formula; symmetry; system; method; result
Mg2CuAlSe4; I-42m; -; vdW-DF; lowest optical-branch frequency at the BZ center (negative for an imaginary mode) 62.18 cm-1
CsRb₃P₂Br₁₀; Pmm2, no. 25; -; DFT-PBEsol; "lowest optical-branch frequency at the BZ center (negative for an imaginary mode) 23.55 cm-1; average high-frequency dielectric constant 3.644; directionally averaged long-wavelength refractive index 1.909"
MnCo2Al4; R-3m; -; PET-OMat-S (machine-learned potential); lowest optical-branch frequency at the BZ center (negative for an imaginary mode) 143.7 cm-1
YInPb₂O₇; Imma, no. 74; -; DFT-PBEsol; lowest optical-branch frequency at the BZ center (negative for an imaginary mode) 41.56 cm-1
CO₂ phase I; -; at 2 GPa; r²SCAN+D3(BJ); lowest optical-branch frequency at the BZ center (negative for an imaginary mode) 96.76 cm-1
C10H8BI2N2; P-1; -; rVV10; lowest optical-branch frequency at the BZ center (negative for an imaginary mode) 29.07 cm-1
YGaO₃; Pm-3m, no. 221; -; MACE-MPA-0 (machine-learned potential); lowest optical-branch frequency at the BZ center (negative for an imaginary mode) -154.9 cm-1
Co2PtPd; Pmmm; -; PET-OMat-S (machine-learned potential); lowest optical-branch frequency at the BZ center (negative for an imaginary mode) 91.16 cm-1